[r2SCAN with a full core hole] a-InGaZnO4 cooled at a rate of 3 × 10¹² K/s, O atom (neighbours Zn at 1.92 Å (which has 4 O), Zn at 1.94 Å (4 O), Zn at 2.12 Å (4 O), In at 2.12 Å (5 O)), undefected host, quenched structure no. 4, broadening width 1 eV, energies corrected to reproduce the experimental peak in ZnO (remark: such values missed their lab check; a learned potential made the glass): photon energy at which the O K-edge absorption cross section first reaches 0.25 Mb = 532.24 eV, O K-edge XAS centroid (528–548 eV) = 538.72 eV, E_peak of the O K-edge absorption (single peak) = 534.4 eV